Computed values

- non-crystalline In–Ga–Zn oxide with [In]:[Ga]:[Zn] = 2:3:1, Zn atom (bonded to 4 O; 3.35 Å from the defect) at interstitial H (charge +1; as a hydroxyl; nearest metals Ga at 2.5 Å, In at 2.6 Å, Zn at 2.7 Å, In at 2.8 Å and Ga at 2.8 Å): r²SCAN (remark: not checked against measurements; a learned potential made the glass; without the cell's charged background, about 0.2 eV higher per unit of positive charge; with the core hole its sign may differ) initial-state contribution to the Zn 1s binding energy shift from the average over Zn atoms in the defect-free film 0.24 eV, initial-state zinc 1s core-electron binding energy minus that of the same atom without the defect 0.07 eV
- amorphous gallium zinc oxide with an atomic Ga:Zn ratio of 1:5, Zn atom (bonded to 3 O and 1 H; to 4 O without the defect; 1.84 Å from the defect) at an O vacancy with one H 2.4 Å away (charge -1; as H on metal; the missing O was bonded to 4 Zn; the metals nearest to the vacant site are Zn at 1.6 Å, Zn at 1.6 Å, Zn at 1.8 Å, Zn at 2.3 Å and Zn at 3.2 Å): r²SCAN (remark: not checked against measurements; a learned potential made the glass; the structure isn't a minimum in HSE06; it may ionize in a larger cell; metals trap two of the electrons, and in HSE06 such forms are almost never as stable as charge +1; without the cell's charged background, about 0.2 eV higher per unit of positive charge; with the core hole its sign may differ) initial-state contribution to the Zn 1s binding energy shift from the average over Zn atoms in the defect-free film 0.39 eV, initial-state zinc 1s core-electron binding energy minus that of the same atom without the defect 0.60 eV
- amorphous gallium zinc oxide with an atomic Ga:Zn ratio of 1:1, Zn atom (bonded to 4 O; 3.89 Å from the defect) at an O vacancy with one H 2.2 Å away (charge -1; as H on metal; the missing O was bonded to 2 Ga and 2 Zn; the metals nearest to the vacant site are Ga at 1.4 Å, Ga at 1.6 Å, Zn at 2.1 Å, Zn at 2.6 Å and Zn at 2.7 Å): r²SCAN (remark: not checked against measurements; a learned potential made the glass; metals trap two of the electrons; without the cell's charged background, about 0.2 eV higher per unit of positive charge; with the core hole its sign may differ) initial-state contribution to the Zn 1s binding energy shift from the average over Zn atoms in the defect-free film 0.46 eV, initial-state zinc 1s core-electron binding energy minus that of the same atom without the defect -0.08 eV
- amorphous indium zinc oxide with an atomic In:Zn ratio of 1:5, Zn atom (bonded to 4 O; 3.93 Å from the defect) at an O vacancy (charge +2; the missing O was bonded to 2 In and 2 Zn; nearest metals Zn at 2.0 Å, In at 2.4 Å, Zn at 2.6 Å, In at 2.9 Å and Zn at 3.3 Å): r²SCAN (remark: not checked against measurements; a learned potential made the glass; without the cell's charged background, about 0.2 eV higher per unit of positive charge; with the core hole its sign may differ) initial-state contribution to the Zn 1s binding energy shift from the average over Zn atoms in the defect-free film -0.09 eV, initial-state zinc 1s core-electron binding energy minus that of the same atom without the defect 0.02 eV
- amorphous indium zinc oxide with an atomic In:Zn ratio of 1:3, Zn atom (with a share of the trapped electrons; neighbours O at 1.88, 1.91 and 1.94 Å; nearest metal Zn at 2.80 Å; 2.42 Å from the defect) at an O vacancy (charge 0; the missing O was bonded to 2 In and 2 Zn; nearest metals Zn at 1.8 Å, In at 2.2 Å, In at 2.2 Å, Zn at 2.4 Å and Zn at 3.1 Å): r²SCAN (remark: not checked against measurements; a learned potential made the glass; it may ionize in a larger cell; with the core hole its sign may differ) initial-state contribution to the Zn 1s binding energy shift from the average over Zn atoms in the defect-free film 0.93 eV, initial-state zinc 1s core-electron binding energy minus that of the same atom without the defect 0.68 eV
- amorphous gallium zinc oxide with an atomic Ga:Zn ratio of 1:2, Zn atom (bonded to 4 O; 3.02 Å from the defect) at an O vacancy holding one H (charge +1; as H on metal; the missing O was bonded to 3 Ga; nearest metals Ga at 1.8 Å, Ga at 1.9 Å, Ga at 2.5 Å, Zn at 3.4 Å and Zn at 3.6 Å): r²SCAN (remark: not checked against measurements; a learned potential made the glass; includes a lasting rearrangement of the glass; without the cell's charged background, about 0.2 eV higher per unit of positive charge; with the core hole its sign may differ) initial-state contribution to the Zn 1s binding energy shift from the average over Zn atoms in the defect-free film -0.08 eV, initial-state zinc 1s core-electron binding energy minus that of the same atom without the defect -0.09 eV
- amorphous indium zinc oxide with an atomic In:Zn ratio of 2:1, Zn atom (bonded to 5 O; 2.83 Å from the defect) at interstitial H (charge +1; as a hydroxyl; nearest metals Zn at 2.4 Å, In at 2.5 Å, In at 2.6 Å, In at 2.7 Å and Zn at 2.8 Å): r²SCAN (remark: not checked against measurements; a learned potential made the glass; without the cell's charged background, about 0.2 eV higher per unit of positive charge; with the core hole its sign may differ) initial-state contribution to the Zn 1s binding energy shift from the average over Zn atoms in the defect-free film 0.04 eV, initial-state zinc 1s core-electron binding energy minus that of the same atom without the defect 0.10 eV
- non-crystalline In–Ga–Zn oxide with [In]:[Ga]:[Zn] = 1:3:6, Zn atom (bonded to 4 O and 1 H; to 4 O without the defect; 2.02 Å from the defect) at an O vacancy holding one H (charge -1; as H on metal; the missing O was bonded to 1 Ga and 3 Zn; nearest metals Ga at 1.8 Å, Zn at 2.0 Å, Zn at 2.0 Å, Zn at 2.6 Å and In at 3.3 Å): r²SCAN (remark: not checked against measurements; a learned potential made the glass; it may ionize in a larger cell; metals trap two of the electrons, and in HSE06 such forms are almost never as stable as charge +1; without the cell's charged background, about 0.2 eV higher per unit of positive charge; with the core hole its sign may differ) initial-state contribution to the Zn 1s binding energy shift from the average over Zn atoms in the defect-free film 0.23 eV, initial-state zinc 1s core-electron binding energy minus that of the same atom without the defect 0.00 eV
- non-crystalline In–Ga–Zn oxide with [In]:[Ga]:[Zn] = 1:1:4, Zn atom (with a share of the trapped electrons; neighbours O at 2.01, 2.02 and 2.03 Å; nearest metal Zn at 2.59 Å; 4.01 Å from the defect) at interstitial H (charge -1; as a hydroxyl; nearest metals Zn at 2.3 Å, Zn at 2.5 Å, Zn at 2.5 Å, Zn at 2.6 Å and Ga at 2.9 Å): r²SCAN (remark: not checked against measurements; a learned potential made the glass; it may ionize in a larger cell; metals trap two of the electrons, and in HSE06 such forms are almost never as stable as charge +1; includes a lasting rearrangement of the glass; without the cell's charged background, about 0.2 eV higher per unit of positive charge; with the core hole its sign may differ) initial-state contribution to the Zn 1s binding energy shift from the average over Zn atoms in the defect-free film 0.74 eV, initial-state zinc 1s core-electron binding energy minus that of the same atom without the defect 0.57 eV
- amorphous gallium zinc oxide with an atomic Ga:Zn ratio of 2:1, Zn atom (bonded to 4 O; 3.79 Å from the defect) at interstitial H (charge -1; as H on metal; nearest metals Zn at 1.7 Å, Ga at 1.7 Å, Ga at 3.2 Å, Ga at 3.3 Å and Ga at 3.4 Å): r²SCAN (remark: not checked against measurements; a learned potential made the glass; usually not the lowest form at this charge; includes a lasting rearrangement of the glass; without the cell's charged background, about 0.2 eV higher per unit of positive charge; with the core hole its sign may differ) initial-state contribution to the Zn 1s binding energy shift from the average over Zn atoms in the defect-free film -0.51 eV, initial-state zinc 1s core-electron binding energy minus that of the same atom without the defect 0.09 eV
- non-crystalline In–Ga–Zn oxide with [In]:[Ga]:[Zn] = 2:1:3, Zn atom (bonded to 4 O; 3.72 Å from the defect) at interstitial H (charge +1; as a hydroxyl; nearest metals Zn at 2.2 Å, Zn at 2.4 Å, Zn at 2.4 Å, Zn at 2.5 Å and Zn at 3.2 Å): r²SCAN (remark: not checked against measurements; a learned potential made the glass; includes a lasting rearrangement of the glass; without the cell's charged background, about 0.2 eV higher per unit of positive charge; with the core hole its sign may differ) initial-state contribution to the Zn 1s binding energy shift from the average over Zn atoms in the defect-free film -0.41 eV, initial-state zinc 1s core-electron binding energy minus that of the same atom without the defect -0.06 eV
- amorphous Ga-Zn oxide (Ga:Zn = 5:1), Zn atom (bonded to 4 O; 3.08 Å from the defect) at an O vacancy with one H 4.0 Å away (charge +1; as H on metal; the missing O was bonded to 3 Ga; the metals nearest to the vacant site are Ga at 1.7 Å, Ga at 2.1 Å, Ga at 2.4 Å, Ga at 3.0 Å and Ga at 3.4 Å): r²SCAN (remark: not checked against measurements; a learned potential made the glass; includes a lasting rearrangement of the glass; without the cell's charged background, about 0.2 eV higher per unit of positive charge; with the core hole its sign may differ) initial-state contribution to the Zn 1s binding energy shift from the average over Zn atoms in the defect-free film 0.01 eV, initial-state zinc 1s core-electron binding energy minus that of the same atom without the defect -0.13 eV
- non-crystalline In–Ga–Zn oxide with [In]:[Ga]:[Zn] = 1:3:2, Zn atom (bonded to 4 O; 3.95 Å from the defect) at an O vacancy (charge 0; the missing O was bonded to 1 In, 2 Ga and 1 Zn; nearest metals In at 1.6 Å, Ga at 2.0 Å, Zn at 2.1 Å, Ga at 2.2 Å and Zn at 3.6 Å): r²SCAN (remark: not checked against measurements; a learned potential made the glass; with the core hole its sign may differ) initial-state contribution to the Zn 1s binding energy shift from the average over Zn atoms in the defect-free film 0.56 eV, initial-state zinc 1s core-electron binding energy minus that of the same atom without the defect 0.17 eV
- InGaZnO₄ in the amorphous phase, Zn atom (bonded to 5 O; 3.68 Å from the defect) at an O vacancy with one H 2.4 Å away (charge -1; as H on metal; the missing O was bonded to 3 In and 1 Ga; the metals nearest to the vacant site are Ga at 1.4 Å, In at 1.9 Å, In at 2.1 Å, In at 2.5 Å and Ga at 3.4 Å): r²SCAN (remark: not checked against measurements; a learned potential made the glass; it may ionize in a larger cell; metals trap two of the electrons, and in HSE06 such forms are almost never as stable as charge +1; without the cell's charged background, about 0.2 eV higher per unit of positive charge; with the core hole its sign may differ) initial-state contribution to the Zn 1s binding energy shift from the average over Zn atoms in the defect-free film -0.03 eV, initial-state zinc 1s core-electron binding energy minus that of the same atom without the defect 0.05 eV
- amorphous indium zinc oxide with an atomic In:Zn ratio of 1:2, Zn atom (with a share of the trapped electrons; neighbours O at 1.95, 1.96 and 2.01 Å; nearest metal In at 2.65 Å; 2.09 Å from the defect) at an O vacancy (charge 0; the missing O was bonded to 2 In and 2 Zn; nearest metals In at 1.7 Å, Zn at 2.1 Å, Zn at 2.4 Å, In at 2.6 Å and Zn at 3.2 Å): r²SCAN (remark: not checked against measurements; a learned potential made the glass; it may ionize in a larger cell; with the core hole its sign may differ) initial-state contribution to the Zn 1s binding energy shift from the average over Zn atoms in the defect-free film 0.51 eV, initial-state zinc 1s core-electron binding energy minus that of the same atom without the defect 0.49 eV
- amorphous In-Ga-Zn oxide (In:Ga:Zn = 5:1:6), Zn atom (bonded to 4 O; 3.50 Å from the defect) at an O vacancy with one H 2.5 Å away (charge -1; as H on metal; the missing O was bonded to 2 In and 2 Zn; the metals nearest to the vacant site are In at 1.6 Å, In at 1.9 Å, In at 2.5 Å, Zn at 2.5 Å and Zn at 2.8 Å): r²SCAN (remark: not checked against measurements; a learned potential made the glass; it may ionize in a larger cell; metals trap two of the electrons, and in HSE06 such forms are almost never as stable as charge +1; includes a lasting rearrangement of the glass; without the cell's charged background, about 0.2 eV higher per unit of positive charge; with the core hole its sign may differ) initial-state contribution to the Zn 1s binding energy shift from the average over Zn atoms in the defect-free film -0.17 eV, initial-state zinc 1s core-electron binding energy minus that of the same atom without the defect 0.02 eV
- amorphous In-Ga-Zn oxide (In:Ga:Zn = 2:1:1), Zn atom (neighbours O at 1.90, 1.92 and 2.15 Å; H at 1.70 Å; nearest metal In at 2.88 Å; 1.7 Å from the defect) at an O vacancy holding one H (charge -1; as H on metal; the missing O was bonded to 3 In and 1 Zn; nearest metals Zn at 1.7 Å, In at 1.9 Å, In at 2.0 Å, In at 2.4 Å and Ga at 3.7 Å): r²SCAN (remark: not checked against measurements; a learned potential made the glass; it may ionize in a larger cell; metals trap two of the electrons, and in HSE06 such forms are almost never as stable as charge +1; without the cell's charged background, about 0.2 eV higher per unit of positive charge; with the core hole its sign may differ) initial-state contribution to the Zn 1s binding energy shift from the average over Zn atoms in the defect-free film 0.70 eV, initial-state zinc 1s core-electron binding energy minus that of the same atom without the defect 0.80 eV
- non-crystalline In–Ga–Zn oxide with [In]:[Ga]:[Zn] = 1:1:2, Zn atom (bonded to 4 O and 1 H; to 3 O without the defect; 1.78 Å from the defect) at an O vacancy with one H 2.1 Å away (charge -1; as H on metal; the missing O was bonded to 2 Ga and 1 Zn; the metals nearest to the vacant site are Ga at 1.4 Å, Ga at 1.4 Å, Zn at 2.1 Å, In at 3.1 Å and Zn at 3.1 Å): r²SCAN (remark: not checked against measurements; a learned potential made the glass; metals trap two of the electrons, and in HSE06 such forms are almost never as stable as charge +1; without the cell's charged background, about 0.2 eV higher per unit of positive charge; with the core hole its sign may differ) initial-state contribution to the Zn 1s binding energy shift from the average over Zn atoms in the defect-free film -0.05 eV, initial-state zinc 1s core-electron binding energy minus that of the same atom without the defect -0.85 eV